Computed values

We ran PBEsol on Co5Ga3 (space group Cmmm, no. 65) and found that its density of states within about 0.4 eV of the Fermi level is 0.979 states/eV per atom, its spin polarisation near the Fermi level is -40.44 % and its largest spin moment on one atom is 1.650 μB. When the neutral P_As defect (site 1 of 2) in Nb8As3P5 (space group Cmm2, no. 35) (32-atom host supercell) is calculated with HSE12s, the density of states within about 0.4 eV of the Fermi level is 0.173 states/eV per atom. We ran HSE06 on ZrCuSi (space group Pnma, no. 62) and found that its density of states within about 0.4 eV of the Fermi level is 0.331 states/eV per atom. We ran r2SCAN on the neutral Ag_i defect in Ag4Al3 (space group R3m, no. 160) (28-atom host supercell) (remark: doubtful) and found that its density of states within about 0.4 eV of the Fermi level is 0.239 states/eV per atom. We ran r2SCAN+SOC on Ti2ZnSb3 (space group P-4m2, no. 115) and found that its density of states within about 0.4 eV of the Fermi level is 0.624 states/eV per atom. When TiMoNi2Al4 (space group Pmm2) is calculated with BLYP, the density of states within about 0.4 eV of the Fermi level is 0.662 states/eV per atom. We ran PBEsol on the neutral Vac_Y defect (next to 4 Al and 3 Au) in Y4Au3Al (space group Pmm2, no. 25) (32-atom host supercell) and found that its density of states within about 0.4 eV of the Fermi level is 0.818 states/eV per atom. When the Zn_Ga defect in SrIn6Ga2 (space group P4/mmm, no. 123) (substitution level 1/8) is calculated with vdW-DF2, the density of states within about 0.4 eV of the Fermi level is 0.460 states/eV per atom. We ran r2SCAN on the Fe_V defect (site 2 of 3) in NbV3O8 (space group Cm, no. 8) (11.1% Fe-doped) and found that its density of states within about 0.4 eV of the Fermi level is 0.235 states/eV per atom, its spin polarisation near the Fermi level is 62.65 %, its net spin moment of the cell is 14.06 μB and its largest spin moment on one atom is 3.723 μB. When a neutral Ag vacancy (site 1 of 2) in MgAg6Al (space group P4/mmm) (32-atom cell) is calculated with MS1, the density of states within about 0.4 eV of the Fermi level is 0.292 states/eV per atom. When La2Pt4AuSn3 (space group P-4m2) is calculated with WC, the density of states within about 0.4 eV of the Fermi level is 0.591 states/eV per atom. When the Cd_Mg defect in MgTiZn6 (space group P4/mmm, no. 123) (substitution level 1/4) is calculated with PBEsol, the density of states within about 0.4 eV of the Fermi level is 0.524 states/eV per atom. When Pb substituting for Nb (site 1 of 3) in TaNb6C2N5 (space group P-6m2) (5.56% Pb) is calculated with r2SCAN, the density of states within about 0.4 eV of the Fermi level is 0.365 states/eV per atom. We ran HSE06 on the Nb_Ta defect (site 1 of 2) in Zr2Ta2MoC5 (space group Cm, no. 8) (substitution level 1/6) and found that its density of states within about 0.4 eV of the Fermi level is 0.231 states/eV per atom. We ran r2SCAN on PtAgBi2 (space group P-3m1) and found that its density of states within about 0.4 eV of the Fermi level is 0.361 states/eV per atom. We ran HSE06 on Sr2Pd3CuSb4 (space group P-4m2) and found that its density of states within about 0.4 eV of the Fermi level is 0.329 states/eV per atom. When Cs2IrBr5 (space group P4/mmm, no. 123) is calculated with optB88-vdW, the density of states within about 0.4 eV of the Fermi level is 0.754 states/eV per atom, the spin polarisation near the Fermi level is -17.71 % and the largest spin moment on one atom is 0.364 μB. We ran HSEsol on the neutral Mo_Pt defect in Mo6PtAl (space group P-4m2, no. 115) (32-atom host supercell) and found that its density of states within about 0.4 eV of the Fermi level is 0.546 states/eV per atom. When a neutral Ge vacancy in Ti4Si3Ge (space group P2/m) (32-atom cell) is calculated with HSE06, the density of states within about 0.4 eV of the Fermi level is 0.447 states/eV per atom. We ran AM05 on the Au_Ag defect in Ti4AgC3 (space group P6_3/mmc, no. 194) (25% Au-doped) and found that its density of states within about 0.4 eV of the Fermi level is 0.461 states/eV per atom. We ran r2SCAN+SOC on the Cu_Mg defect in MgHfAl2 (space group P4/mmm, no. 123) (substitution level 1/8) and found that its density of states within about 0.4 eV of the Fermi level is 0.290 states/eV per atom. We ran r2SCAN on Pb substituting for Y in Y2AsSb (space group R-3m) (1 in 14) and found that its density of states within about 0.4 eV of the Fermi level is 0.204 states/eV per atom. We ran r2SCAN on the neutral Ni_Hf defect in Hf2CoNi3Si4 (space group P-4m2, no. 115) (40-atom host supercell) and found that its density of states within about 0.4 eV of the Fermi level is 0.501 states/eV per atom, its spin polarisation near the Fermi level is 3.41 %, its net spin moment of the cell is 4.087 μB and its largest spin moment on one atom is 0.876 μB. We ran PBEsol on the Pb_Sn defect (site 1 of 7) in Co2Sn13 (space group P-1, no. 2) (substitution level 1/26) and found that its density of states within about 0.4 eV of the Fermi level is 0.450 states/eV per atom.